compound; symmetry; system; functional; result
Ca3Mo2O7; Cmc21, #36; -; DFT-r2SCAN; "shear modulus 67 GPa; Young's modulus 177 GPa"
CsCl-type YIn; -; -; DFT-r2SCAN; "density 6.39 g/cm³; energy above competing phases 17 meV/atom; cohesive energy 3.86 eV/atom; states at Fermi level 0.46 per eV per atom"
ZrBi; Cmcm, #63; -; vdW-DF3-opt2; net moment 0.00 μB/atom
HgCd4Te5; I-4, #82; -; DFT-HSE06; net moment 0.00 μB/atom
Ti8N5; R-3m, #166; double counting: following, bands: r2scan, kelvin: 600, wavelength: 5000; r²SCAN+DMFT at 600 K with no U on the anions, paramagnetic, from the conductivity under 0.5 eV; plasma energy of the conductivity under 0.5 eV by DMFT 3.88 eV
Ag2CuAsS4; I-4; -; r²SCAN+rVV10; "density 4.85 g/cm³; energy above competing phases 22 meV/atom; cohesive energy 3.41 eV/atom"
BaMgPb; P4/nmm, #129; -; r²SCAN, with independent particles; "film's extinction coefficient k at 365 nm 3.19; film's refractive index n at 365 nm 2.16"
ScNiCu2; I4/mmm, #139; -; DFT-r2SCAN; "shear modulus 35 GPa; Young's modulus 97 GPa"
Cs3Nd(PO4)2; P-3m1, #164; -; DFT-r2SCAN; "density 4.70 g/cm³; energy above competing phases -15 meV/atom"
Na3LiWO5; P-1; -; DFT-r2SCAN; "density 4.98 g/cm³; energy above competing phases -2 meV/atom; cohesive energy 4.93 eV/atom"
MgTeO4; P2/c, #13; -; DFT-r2SCAN; lattice thermal conductivity in its best direction at 300 K by the Boltzmann equation in r2SCAN 16.95 W/(m K)
(131) Ti6N5 surface; C2/m, #12; -; DFT-r2SCAN; work function 2.88 eV